r2SCAN run on rhodium copper silicide (RhCuSi) in Pnma, orthorhombic, (100) surface plane finished: work function = 4.65 eV
r2SCAN run on Y-Tc-Ru compound Y2Tc3Ru in P63/mmc, hexagonal, (0001) surface plane finished: work function = 2.62 eV
r2SCAN run on CaF2-type Al2Pt (110) finished: work function = 4.58 eV
r2SCAN run on Nb-Cu compound Nb3Cu in P4/nmm, tetragonal, (110) surface plane finished: work function = 4.53 eV